Calculated properties

crystal, space group, case, method, remark, calculated electronic band gap [eV]
C12H4At4Se2S4, P-1, -, r2SCAN+SOC, -, 0.00
tetragonal NbSi3C2Ge2, No. 115, -, MS2, -, 0.00
AmBi, R-3m, -, PBEsol+SOC, -, 0.00
orthorhombic HfZrO4, No. 47, -, r²SCAN, -, 4.08
Sc8ZrN6, R-3, -, r2SCAN+SOC, -, 0.00
orthorhombic WScB2, No. 38, -, LDA, -, 0.00
trigonal AlNiTlF6, No. 149, +1.2% (0001) biaxial strain, GW (G₀W₀@r2SCAN), "doubtful: the step to a band edge, which was taken from another method's bands, may not hold here", 7.67
monoclinic AlGa2In3P6, No. 6, +2.25% shear deformation between [010] and [100], WC+SOC, -, 1.00
trigonal Al4In2P5Sb, No. 156, +1.5% (10-10) biaxial strain, PBEsol, doubtful: the gap is so narrow that the bands may be crossed or inverted, 0.08
monoclinic AlGa7N8, No. 8, -, HSE06@PBE, -, 3.41
Cs3RbSe2, I-42d, -, HISS+SOC, -, 2.84
C14H12N2O4, P-1, -1.6% biaxial strain in the (001) plane, r2SCAN+rVV10, doubtful: the cell may not be fully relaxed, 3.22
In2ZrCl6, P-31m, -, rev-vdW-DF2, -, 2.25
Zr2HfS2Se4, P3m1, -1.5% biaxial strain in the (0001) plane, PBEsol0, -, 1.35
monoclinic CdAu2GeSe3Te, No. 8, -, PBEsol, -, 0.00
cubic SnCu6O8, No. 225, under an applied pressure of 6 GPa, LDA (VWN), -, 0.00